Simulation summary

Task: estimate the DFT (PBEsol) result for the clean Ti-terminated TiN(111) surface with an adsorbed Rh_4 cluster (best structure from the search, no reaction with the substrate) (remark: the same calculation in r2SCAN+rVV10 missed its lab check; includes a change of the slab's own moment; a larger cell may hold a lower, longer shape; the slab's magnetism may be an artefact).
Answer: binding energy per atom against isolated adatoms (positive if bound) 0.11 eV, energy to detach one atom as an isolated adatom 0.13 eV, energy per atom relative to the bulk metal -0.52 eV, binding energy per atom against free atoms (positive if bound) 7.19 eV and energy to split into adsorbed clusters of 2 and 2 atoms 0.24 eV

Q: What does PBE0-D3(BJ)//ωB97X-D3(BJ) give for the gas-phase dissociative electron attachment e⁻ + SiMe3Et → SiMe2Et⁻ + CH3 (remark: not checked against measurements)?
A: The thermochemical threshold energy at 0 K is 3.02 eV.

Q: What does transition-state theory on r2SCAN+rVV10 give for the reaction O-[C8H11O2Si]* + MoCl5 → O-MoCl4* + [C8H11O2Si]Cl at a full inhibitor layer of trimethoxy(phenyl)silane (bound by SiPh(OMe)3 + H* → SiC8H11O2* + CH4O; 2.1 per nm²) on a-SiO2 with a surface OH coverage of 4.1 per nm² (in-plane cell area 1.45 nm², pressure of the gas 10 Pa) (remark: not checked against measurements; an unconfirmed saddle; one patch of a glass that a learned potential made; the slab has a lower form; with estimated vibrations)?
A: The log10 of the prefactor of the reaction from the adsorbed state in s⁻¹ (400 °C) is 11.8 and the log10 of the rate constant of the reaction from the adsorbed state in s⁻¹ (400 °C) is -3.7.

Task: estimate the DFT (r2SCAN) result for an O atom (bonded to 2 In, 1 Ga and 1 Zn; 3.20 Å from the defect) at an O vacancy holding two H (charge +2; as one H on metal and a hydroxyl; the missing O was bonded to 1 In, 1 Ga and 2 Zn; nearest metals In at 1.8 Å, Zn at 2.0 Å, Zn at 2.2 Å, Ga at 2.4 Å and Zn at 3.6 Å) in amorphous 2:1:1 indium-gallium-zinc oxide (remark: not checked against measurements; a learned potential made the glass; without the cell's charged background, about 0.2 eV higher per unit of positive charge; with the core hole its sign may differ).
Answer: initial-state O 1s binding-energy shift (relative to its element's mean in the defect-free film) 0.58 eV and initial-state O 1s binding-energy shift (relative to the same atom without the defect) 0.21 eV

Q: What does HSE06 (relaxed in HSE06) give for O-vacancy defect in amorphous InGaZnO4 (model 1 (168 atoms/cell)) (remark: a learned potential made the glass; not checked against measurements; the highest saddle's energy is only estimated)?
A: The long-range migration barrier from the deepest site (charge +2) is 1.56 eV.

Task: estimate the r2SCAN with HSE06 band edges result for interstitial P in BN (F-43m) (remark: a lower state may be missing; an unsure finite-size correction; the guest may have taken a host atom's site; such peaks were too low in GaN).
Answer: emission peak if radiative (electron capture at charge +3) 1.27 eV

Q: What does optB88-vdW//rev-vdW-DF2 give for AlCpCl adsorbed on Al/Ir-terminated IrAl(110) (remark: the same calculation in rev-vdW-DF2 missed its lab check)?
A: The formation energy (against Al(s), CH4(g), HCl(g) and H2(g)) is 1.63 eV.

Task: estimate the optB88-vdW//rev-vdW-DF2 result for the dissociation of adsorbed CH3N(CH)CH2 into adsorbed CH3N(C)CH2 and H on Mo(110) (remark: the same calculation in rev-vdW-DF2 missed its lab check).
Answer: activation barrier from the adsorbed reactant 0.56 eV

Task: estimate the PBE0-D3(BJ)//ωB97X-D3(BJ) result for gaseous CoMe(CO)⁺ (quartet, cation of: carbonyl(methyl)cobalt) (remark: the doublet is spin-contaminated, so the true gap may differ much).
Answer: electronic energy of the doublet relative to the quartet 0.29 eV

Task: estimate the DFT (r2SCAN) result for a Si-for-O substitution (SiO) in wurtzite beryllium oxide (P63mc) (remark: this charge state isn't settled).
Answer: distance from the Si atom to its nearest neighbour, Be (charge -1) 1.96 Å, displacement of the Si atom from the lattice site (charge -1) 0.07 Å, distance from the Si atom to its nearest neighbour, Be (charge -2) 1.93 Å and displacement of the Si atom from the lattice site (charge -2) 0.08 Å

Q: What does DFT (r2SCAN) give for vacancy-compensated Cd-doped Pca2₁ HfO2, Cd on 6.25% of cation sites and vacancies on 3.12% of O sites (zero stress, single Hf30Cd2O62 SQS cell, homogeneous polarization switching with polar and spacer layers interchanged) (remark: the same calculation in r2SCAN+rVV10 missed its lab check; real films switch at far lower fields)?
A: The intrinsic coercive field from the path's steepest slope (forward) is 14.1 MV/cm and the intrinsic coercive field from the path's steepest slope (backward) is 8.4 MV/cm.

Task: estimate the r2SCAN+rVV10 on rescaled rev-vdW-DF2 geometries result for platinum incorporated at one lattice site of the silicon plane that terminates the (112) surface of tetragonal MoSi2 (remark: the same calculation in rev-vdW-DF2 missed its lab check on pure metals).
Answer: substitution energy (Pt taken from solid Pt, Si returned to solid Si) 0.52 eV and segregation energy (from the like site 4.4 Å deep, negative if this site is favored) -1.84 eV

Q: What does DFT (PBEsol) give for the step along [3-31] on the (110) surface of WSi2 (C11b structure, unreconstructed, one layer high, from the vicinal (3 2 -3) surface with terraces 5.7 Å wide, mean over the Si atoms with 9 neighbours within 3.13 Å)?
A: The outward displacement from the bulk site (normal to the vicinal surface) is 0.14 Å and the mean change in its bond lengths from the bulk is 0.9 %.

Q: What does r2SCAN+rVV10 give for the fcc Cu(111) / one sheet of 2H-MoS2 / fcc Cu(111) junction (listed from the bottom up, matched at 19:12:19 surface cells, strained by up to 0.1%, each crystal's close-packed rows turned from the last one's by 7° then 7°, the two leads twinned, taking the sheet's zigzag rows) (remark: an idealized interface)?
A: The interlayer spacing (between the lower Cu and the 2H-MoS2) is 2.30 Å and the shortest Cu-S distance (between the lower Cu and the 2H-MoS2) is 2.29 Å.

Q: What does rev-vdW-DF2 on r2SCAN+rVV10 geometries give for Ca (single atom) / free-standing pristine 1L 1T-HfSe2 (remark: not checked against measurements; may not be converged)?
A: The barrier to pass through the sheet from where it lands is 3.95 eV.

Task: estimate the rev-vdW-DF2 result for the surface reaction NH3_ads → NH2_ads + H_ads on Ru(0001) with 2.0 × 10¹⁴ cm⁻² of preadsorbed CH2CHCHCH2 (supercell area of 1.02 nm²) (remark: not checked against measurements).
Answer: reaction energy (each species adsorbed separately) -0.38 eV

Q: What does DFT (PBEsol) give for AlN (wurtzite), Mg content 16.7% and Hf content 16.7% of cation sites (fully relaxed, single Al32Mg8Hf8N48 SQS) (remark: not checked against measurements)?
A: The lattice constant a is 3.244 Å and the lattice constant c is 5.033 Å.

Task: estimate the TASK result for SrCu2Si2 (I4/mmm) (remark: not checked against measurements).
Answer: ballistic conductance per area (across the (001) plane) 0.654 ×10¹⁵ S/m², ballistic conductance per area (across the (100) plane) 0.572 ×10¹⁵ S/m², ballistic conductance per area (across the (110) plane) 0.553 ×10¹⁵ S/m², ballistic conductance per area (across the (101) plane) 0.588 ×10¹⁵ S/m², ballistic conductance per area (across the (111) plane) 0.564 ×10¹⁵ S/m² and ballistic conductance per area (mean over all planes) 0.599 ×10¹⁵ S/m²

Q: What does ωB97M-V/C-PCM//B3LYP-D4 give for OH⁻-mediated Si–O bond scission in the SiO2 model cluster Si(OH)3-OSiH3 in water (1 further explicit water, etchant at 1 mol/L, associative path) (remark: this method missed its lab check; with so few waters the separated reactants lie too high, so the etchant seems too reactive)?
A: The Gibbs energy of the reactant complex relative to the separated reactants (25 °C) is -41.5 kJ/mol, the Gibbs energy of the first transition state relative to the separated reactants (Si-O forms and H transfer, 25 °C) is 0.2 kJ/mol, the Gibbs energy of the intermediate relative to the separated reactants (adduct, 25 °C) is -38.4 kJ/mol, the Gibbs energy of the second transition state relative to the separated reactants (Si-O breaks, 25 °C) is -16.0 kJ/mol and the Gibbs energy of the product complex relative to the separated reactants (25 °C) is -48.3 kJ/mol.

Q: What does hybrid DFT (HSE06) give for a K-for-Ga substitution (KGa) in β-gallium(III) oxide (lowest-energy structure taken separately for each charge) (remark: not checked against measurements)?
A: The relaxation volume (charge -2, Fermi level at the valence band top) is 18.3 Å³, the relaxation volume (charge -2, Fermi level at the conduction band bottom) is 3.5 Å³, the slope of the formation energy with tensile biaxial strain in the (001) plane (charge -2, Fermi level at the valence band top) is -329 meV/% and the slope of the formation energy with tensile strain under uniaxial stress along [100] (charge -2, Fermi level at the valence band top) is -64 meV/%.

Task: estimate the one-shot HSE06 on r2SCAN+rVV10 orbitals and geometries result for an unsupported 2-cation-layer slab model of the rutile (P42/mnm) GeO2 (110) surface (unpassivated) (remark: not checked against measurements).
Answer: surface energy (mean of both faces) 0.82 J/m2 and energy relative to the bulk rutile (P42/mnm) phase 459.4 meV per cation

Q: What does ωB97M-V//ωB97X-D3(BJ) give for gaseous GeMe2(iPr) (name: isopropyldimethylgermanium)?
A: The change in the cation's energy on relaxing from the neutral's geometry is -0.94 eV and the change in the anion's energy on relaxing from the neutral's geometry is -0.70 eV.

Q: What does r2SCAN ΔSCF give for an O atom (of a hydroxyl; neighbours In at 2.14 Å (which has 6 O), In at 2.17 Å (6 O), In at 2.20 Å (5 O); H at 1.044 Å; 1.04 Å from the defect) at interstitial H (charge +1; as a hydroxyl; nearest metals In at 2.5 Å, In at 2.6 Å, In at 2.7 Å, In at 2.7 Å and In at 2.7 Å) in glassy In2O3 (remark: a learned potential made the glass; without the cell's charged background, about 0.2 eV higher per unit of positive charge)?
A: The core-level O 1s binding-energy shift (relative to its element's mean in the defect-free film) is 1.03 eV.

Task: estimate the DFT (r2SCAN) result for an O atom (bonded to 4 In; 3.54 Å from the defect) at an O vacancy holding one H (charge -1; as H on metal; the missing O was bonded to 4 In; nearest metals In at 2.1 Å, In at 2.3 Å, In at 2.3 Å, In at 2.6 Å and Ga at 3.1 Å) in amorphous In-Ga oxide (In:Ga = 1:1) (remark: such values missed their lab check; a learned potential made the glass; it may ionize in a larger cell; metals trap two of the electrons, and in HSE06 such forms are almost never as stable as charge +1).
Answer: quadrupole coupling C_Q of ¹⁷O 2.10 MHz and field-gradient asymmetry η 0.53

Task: estimate the r2SCAN-D4//ωB97X-D3(BJ) result for the electron-impact fragmentation of MoF2Cl gas into the cation MoFCl⁺ and the atomic anion F⁻ (remark: not checked against measurements).
Answer: thermochemical threshold energy at 0 K 10.74 eV

Task: estimate the DFT (PBEsol) result for antipolar orthorhombic (Pbca) Hf0.5Zr0.5O2 where Sn occupies 6.25% of the cation sites and uncompensated vacancies occupy 3.12% of the O sites (fully relaxed, single Hf15Zr15Sn2O62 SQS) (remark: not checked against measurements).
Answer: shortest edge of the pseudocubic cell 4.989 Å, middle edge of the pseudocubic cell 5.085 Å and longest edge of the pseudocubic cell 5.243 Å

Q: What does r2SCAN+rVV10//PBE0-D3(BJ) give for the gas-phase reaction Ni(acac)2 → Ni(acac) + acac (acac: acetylacetonate) (remark: not checked against measurements; a ground state's spin is unsure)?
A: The reaction enthalpy at 298 K is 399.1 kJ/mol.

Q: What does HSE06-D3(BJ)//r2SCAN+rVV10 give for the etch step (*N)2(*NH)Si(CH3) + H2O(g) → (*N)2Si(CH3)(OH)···*NH2 (H2O adding across the Si-N back bond (to *NH)) on β-Si3N4(0001) with 6.0 NH2 and 6.0 NH per nm² (1.50 nm² cell) (remark: not checked against measurements)?
A: The adsorption energy before reaction (negative if bound) is -0.49 eV and the reaction energy (from the separated reactants to the product) is 1.19 eV.

Task: estimate the r2SCAN+rVV10 result for a neutral N atom on Si's site in 4H-SiC(000-1) with hydrogen surface termination (cell area 0.98 nm²).
Answer: mean length of the N atom's bonds to the host (in the sixth atomic layer) 1.59 Å

Q: What does CCSD(T)//ωB97X-D3(BJ) give for the gas-phase ion-pair formation e⁻ + GaHMe → GaMe⁺ + H⁻ + e⁻ (remark: not checked against measurements)?
A: The thermochemical threshold energy at 0 K is 8.72 eV.

Q: What does LAK with a full core hole on r2SCAN geometries give for an O atom (neighbours Zn at 1.96 Å (which has 4 O), In at 2.02 Å (4 O), In at 2.12 Å (5 O)) in amorphous 5:1:6 indium-gallium-zinc oxide (quenched, defect-free, sample ID 3, 1 eV broadening applied, energy calibrant: measured ZnO peak) (remark: not checked against measurements; a learned potential made the glass)?
A: The peak cross-section of the O K-edge absorption (1st of 3 peaks) is 1.02 Mb, the peak cross-section of the O K-edge absorption (2nd of 3 peaks) is 0.62 Mb and the peak cross-section of the O K-edge absorption (3rd of 3 peaks) is 0.62 Mb.

Task: estimate the r2SCAN-D4//ωB97X-D3(BJ) result for the gas-phase dissociative ionization e⁻ + SbMe2(NHMe) → SbMe(NHMe) + CH3⁺ + 2 e⁻ (remark: not checked against measurements).
Answer: thermochemical threshold energy at 0 K 12.36 eV